Simulation summary

Task: estimate the PBEsol result for MgNb2Se6 (space group #136).
Answer: average DOS within approximately ±0.4 eV of the Fermi level 0.377 states/eV per atom

Q: What does GFN1-xTB (tight binding) give for stage-2 LiC12 ([1-100] axis strained by +2.4%, remaining dimensions unchanged)?
A: The average DOS within approximately ±0.4 eV of the Fermi level is 0.115 states/eV per atom, the energy relative to the unstrained structure is 14.95 meV atom⁻¹ and the uniaxial tensile stress (negative in compression) is 22.79 GPa.

Task: estimate the LDA result for Hf2WTaO8 (space group #65) (biaxial ε∥ = -1%, (001) plane).
Answer: average DOS within approximately ±0.4 eV of the Fermi level 0.514 states/eV per atom, energy relative to the unstrained structure 2.808 meV atom⁻¹ and average in-plane normal stress (+ tensile, − compressive) -3.575 GPa

Q: What does LDA give for Mo6C5 (space group #12)?
A: The average DOS within approximately ±0.4 eV of the Fermi level is 0.574 states/eV per atom.

Q: What does r²SCAN+D3(BJ) give for NbW3Se8 (space group Pmm2) (-1% uniaxial strain along [100])?
A: The average DOS within approximately ±0.4 eV of the Fermi level is 0.242 states/eV per atom, the energy relative to the unstrained structure is 1.237 meV atom⁻¹ and the uniaxial tensile stress (negative in compression) is -1.890 GPa.

Task: estimate the PBE result for ZrAs2 (space group Pnma) (on the lattice of ZrP2).
Answer: average DOS within approximately ±0.4 eV of the Fermi level 0.200 states/eV per atom

Q: What does PW91 give for ordered Hf0.25Zr0.75N (space group #164) (P-3m1-ordered, unlike-pair fraction 12%)?
A: The average DOS within approximately ±0.4 eV of the Fermi level is 0.275 states/eV per atom.

Q: What does r2SCAN give for TaWTiN3 (space group #174)?
A: The average DOS within approximately ±0.4 eV of the Fermi level is 0.137 states/eV per atom.

Task: estimate the PBE result for MoRu11 (space group #155).
Answer: average DOS within approximately ±0.4 eV of the Fermi level 0.907 states/eV per atom

Task: estimate the PBE result for TiSiTaC3 (space group #20).
Answer: average DOS within approximately ±0.4 eV of the Fermi level 0.399 states/eV per atom and ΔE vs. Imm2 order 18.92 meV atom⁻¹

Q: What does PBE give for Sr4Cd4Pb3Te3 (space group #8) (biaxial ε∥ = -4.5%, (001) plane)?
A: The average DOS within approximately ±0.4 eV of the Fermi level is 0.323 states/eV per atom, the energy relative to the unstrained structure is 18.11 meV atom⁻¹ and the average in-plane normal stress (+ tensile, − compressive) is -1.914 GPa.

Q: What does r2SCAN give for SnPb2Sb2Te6 (space group #160)?
A: The average DOS within approximately ±0.4 eV of the Fermi level is 0.214 states/eV per atom.

Q: What does RPBE give for TiMo2SnSe8 (space group #12) (ε_[001] = -3%, uniaxial)?
A: The average DOS within approximately ±0.4 eV of the Fermi level is 0.499 states/eV per atom.

Q: What does PBE give for MgAg2 (space group P63/mmc) (remark: doubtful: the k-mesh, or the interpolation on it, may be too coarse)?
A: The average DOS within approximately ±0.4 eV of the Fermi level is 0.373 states/eV per atom.

Task: estimate the r2SCAN result for Ni3S4 (space group Fd-3m) (-2.4% biaxial strain in the (001) plane).
Answer: average DOS within approximately ±0.4 eV of the Fermi level 0.508 states/eV per atom

Q: What does r2SCAN give for ThB2C (space group R-3m)?
A: The average DOS within approximately ±0.4 eV of the Fermi level is 0.228 states/eV per atom.

Task: estimate the r2SCAN result for Ru3IrO8 (space group #65) (biaxial ε∥ = -2%, (010) plane).
Answer: average DOS within approximately ±0.4 eV of the Fermi level 0.484 states/eV per atom, energy relative to the unstrained structure 20.36 meV atom⁻¹ and average in-plane normal stress (+ tensile, − compressive) -15.67 GPa

Q: What does PBE+D3(BJ) give for W3ReS2Se6 (space group Pm)?
A: The average DOS within approximately ±0.4 eV of the Fermi level is 0.207 states/eV per atom.

Task: estimate the LDA result for Al3B5As8 (space group Pm) (at 1.5 GPa).
Answer: average DOS within approximately ±0.4 eV of the Fermi level 0.232 states/eV per atom

Task: estimate the TPSS result for TiTa2NbO8 (space group Immm).
Answer: average DOS within approximately ±0.4 eV of the Fermi level 0.521 states/eV per atom

Q: What does r2SCAN give for Li4NbAg3O8 (space group C2/m)?
A: The average DOS within approximately ±0.4 eV of the Fermi level is 0.292 states/eV per atom.

Q: What does r2SCAN give for Cu3PS4 (space group #7)?
A: The average DOS within approximately ±0.4 eV of the Fermi level is 0.464 states/eV per atom.

Q: What does LDA give for Ni5AuZn6 (space group #47)?
A: The average DOS within approximately ±0.4 eV of the Fermi level is 0.335 states/eV per atom.

Task: estimate the rev-vdW-DF2 result for SnPt3Se8 (space group #12) (biaxial ε∥ = +2%, (100) plane).
Answer: average DOS within approximately ±0.4 eV of the Fermi level 0.231 states/eV per atom

Task: estimate the PBEsol result for WCo2Ni2Si7 (space group #160) (biaxial ε∥ = +1%, (0001) plane).
Answer: average DOS within approximately ±0.4 eV of the Fermi level 0.348 states/eV per atom, energy relative to the unstrained structure 2.732 meV atom⁻¹ and average in-plane normal stress (+ tensile, − compressive) 3.134 GPa

Q: What does LDA give for Co (space group #213)?
A: The average DOS within approximately ±0.4 eV of the Fermi level is 1.171 states/eV per atom, the spin polarization near the Fermi level is -49.97 % and the maximum atom-resolved spin moment is 1.645 Bohr magnetons.
In the lab, Co (phase not stated) shows an ordered moment of 1.71 μB (for Co, net of 3d and 4s parts, neutron diffraction).

Q: What does PBE+D3(BJ) give for VReS4 (space group P-3m1) (+0.5% biaxial strain in the (0001) plane)?
A: The average DOS within approximately ±0.4 eV of the Fermi level is 0.686 states/eV per atom, the spin polarization near the Fermi level is -6.96 %, the maximum atom-resolved spin moment is 0.563 Bohr magnetons, the energy relative to the unstrained structure is 0.363 meV atom⁻¹ and the average in-plane normal stress (+ tensile, − compressive) is 0.777 GPa.

Task: estimate the vdW-DF result for Hf3Ti2Se6Te4 (space group #156).
Answer: average DOS within approximately ±0.4 eV of the Fermi level 0.267 states/eV per atom

Task: estimate the WC result for ReWMo2O12 (space group #44).
Answer: average DOS within approximately ±0.4 eV of the Fermi level 0.132 states/eV per atom

Q: What does PBEsol give for MgY (space group #187)?
A: The average DOS within approximately ±0.4 eV of the Fermi level is 1.061 states/eV per atom, the GH is 15.27 GPa, the polycrystalline Young's modulus (Hill) is 40.22 GPa, the energy relative to the CsCl-type phase is 135.5 meV atom⁻¹, the ν_VRH is 0.317 and the vL (polycrystal) is 4.068 km/s.
In the lab, MgY (Pm-3m) shows a shear modulus of 26.8 GPa (Voigt average from measured stiffnesses).

Task: estimate the r2SCAN result for PbSi5C3Ge3 (space group #6).
Answer: average DOS within approximately ±0.4 eV of the Fermi level 0.154 states/eV per atom

Q: What does PBEsol give for Fe3Co4Ni5 (space group #25)?
A: The average DOS within approximately ±0.4 eV of the Fermi level is 0.887 states/eV per atom, the spin polarization near the Fermi level is -45.06 % and the maximum atom-resolved spin moment is 2.739 Bohr magnetons.